DFT results

| formula | symmetry | case | theory | remark | result |
|---|---|---|---|---|---|
| AlP (F-43m) with Sn on 3.12% of the Al sites (7.6×10²⁰ cm⁻³) | - | periodic array of neutral dopants, at the undoped r2SCAN lattice, no spin-orbit coupling | HSE06 on r2SCAN geometries | this method missed its lab check | calculated change in the gap between the host-like VBM and CBM on doping -0.038 eV |
| a-GaZnO (Ga:Zn = 1:5) | - | O atom (bonded to 4 Zn; 3.15 Å from the defect) at interstitial H (charge +1; as a hydroxyl; nearest metals Zn at 2.3 Å, Zn at 2.5 Å, Zn at 2.5 Å, Zn at 2.6 Å and Zn at 2.7 Å) | HSE06 on r2SCAN geometries | such values missed their lab check; a learned potential made the glass | C_Q(¹⁷O) -1.68 MHz |
| substitutional F at the O site in low-density amorphous InGaZnO4 (ρ = 4.75 g/cm³) | - | first shell of the O site before the defect is introduced: Ga at 1.82 Å, In at 2.07 and 2.17 Å | r2SCAN | a learned potential made the glass; not checked against measurements; one site in one model | Fermi level, counted upwards from the conduction band minimum, at which the ion takes two electrons and parts into a neutral O vacancy and a distant ion (charge +1) 0.37 eV |
| beta-Si3N4 | P63/m | Hf on Si's site next to a vacancy of N, charge -2, spin 1/2, on the N site with 3 Si at a mean 1.74 Å, about Cs symmetry, nucleus: Si with 4 N at 1.71 to 1.75 Å, 5.2 Å from the atom with the most spin, mean of 2 alike | DD-PBE0 on HSE06 geometries | the isotropic part lacks core polarization | isotropic hyperfine interaction with the ²⁹Si nucleus -4.93 MHz; anisotropic part b of the silicon-29 hyperfine interaction (where A∥ = a + 2b) -0.42 MHz |